densified SiO2 glass, reaction Si-O + H2O → Si-OH + H-O of one molecule with one Si-O bond, at one Si–O–Si linkage of 123°, 1.64 Å breaking bond selected for a low-energy final state, target Si bonded to 4 O, leaving O to 2 Si / rev-vdW-DF2 on r2SCAN+rVV10 geometries (remark: the same calculation in r2SCAN+rVV10 missed its lab check on reaction energies; the glass is a bond-switching model) / product-state energy with the free molecule plus empty glass as the zero of energy (negative = more stable) -0.57 eV
Si(100)-(2×1), with one H on each dimer atom, ordered monolayer of the alkene C14H28 (Si-H* + R-CH=CH2 → Si-CH2CH2R*, R = dodecyl), 3.38 molecules per nm², 2 per cell / rev-vdW-DF2 (remark: not checked against measurements) / average reaction energy per adsorbate (uncoated surface and gas as reference, negative = favourable) -2.39 eV / reaction energy per unit area relative to the uncoated surface and gas-phase molecules (negative = favorable) -8.1 eV/nm²
monoclinic HfO2 (P21/c), As on the Hf site (AsHf), spin-polarized, total moment 0 μB at charge state +1 and 1 μB at charge state 0 / DFT-r2SCAN (remark: one charge is never the lowest (negative U)) / total mass-weighted distortion ΔQ (+1/0) 4.61 amu^½ Å / largest atomic displacement between the +1 and 0 charge states 0.46 Å
monoclinic ZrO2(-111) with a bridging hydroxyl coverage of 4.5 OH/nm², reaction O-Zr(NMe2)3* + H2O → O-Zr(NMe2)2(OH)* + HNMe2 (co-reactant's ligand exchange; following O-H* + Zr(NMe2)4 → O-Zr(NMe2)3* + HNMe2; the grafted Zr is bonded to two O of the surface), 1.33 nm² surface cell / r2SCAN+rVV10 (remark: not checked against measurements) / ΔE_ads before reaction (negative if bound) -1.24 eV / reaction energy from separated reactants to separated products -0.71 eV / reaction energy ΔE, separated reactants → separated products, at the most favorable site found -0.83 eV / energy of the adsorbed products relative to the separated reactants, before desorption -0.97 eV / E_des (product) 0.26 eV
outward diffusion of H at the Mo(110) surface, the most weakly bound atom of an adsorbed layer of 14.3 H atoms/nm² (8 per cell), with the others left on the surface, from its most stable site up to 2.15 Å deep to that on the surface / rev-vdW-DF2 (remark: not checked against measurements; rough, as the saddle is mainly a motion of other atoms; the saddle leads to a state with another adatom moved) / zero-point energy correction to the barrier -0.07 eV / attempt frequency at 300 °C 1.2e+13 s⁻¹
CO adsorbed on Ru(0001), with a full layer of H in fcc hollows, coverage 0.99 per nm², intact / rev-vdW-DF2 (remark: not checked against measurements) / adsorbate binding energy E_b (more negative = stronger binding) -0.79 eV
pristine monolayer hexagonal BN (h-BN), free-standing, with a single indium atom on it / RPBE on r2SCAN+rVV10 geometries (remark: the same calculation in r2SCAN+rVV10 missed its lab check) / binding energy at the global-minimum site with respect to the free atom, positive if bound -0.10 eV / E_TS − E_free atom for penetration through the sheet 8.84 eV
gas-phase DEA channel MoF5(NH2) + e⁻ → MoF5 + NH2⁻ / B2GP-PLYP-D3(BJ)//ωB97X-D3(BJ) (remark: not checked against measurements) / 0 K thermochemical limit for the reaction 1.68 eV
Pd2Si (P-62m), interstitial Pd / DFT-PBEsol (remark: not checked against measurements; the crystal distorts easily, so it may depend on the cell) / E_f,eff (300 °C, stoichiometric composition) 0.88 eV
β-Ga2O3 (C2/m), Co on the Ga site (CoGa), charge +1, spin 1/2, on the Ga site with 6 O at a mean 2.00 Å, about Cs symmetry, nucleus: Ga with 4 O at 1.83 to 1.91 Å, 3.4 Å from the atom with the most spin, mean of 2 alike / DD-PBE0 on HSE06 geometries / ⁶⁹Ga quadrupolar coupling constant C_Q 21.6 MHz / atomic spin population (Voronoi partitioning) 0.001 electrons
underdense amorphous InGaZnO4 of density 4.75 g/cm³, H atom (neighbours Ga at 1.56 Å (which has 3 O), Ga at 2.00 Å (4 O); nearest O at 2.25 and 2.50 Å) at interstitial H (charge -1; as H on metal; nearest metals Ga at 1.6 Å, Ga at 2.0 Å, Ga at 2.8 Å, Zn at 3.3 Å and In at 3.4 Å) / HSE06 on r2SCAN geometries (remark: such values missed their lab check, which had only other elements; a learned potential made the glass; usually not the lowest form at this charge) / NQCC C_Q for ²H 0.093 MHz / EFG tensor asymmetry 0.03
gaseous Ru(PhEt)(cod), name: (1,5-cyclooctadiene)(ethylbenzene)ruthenium / ωB97M-V//ωB97X-D3(BJ) / Ru 4d character of the orbital vacated on vertical ionization 82 % / C 2p character of the orbital vacated on vertical ionization 11 % / H 1s character of the orbital vacated on vertical ionization 4 % / root-mean-square radius of the orbital emptied on vertical ionisation 1.4 Å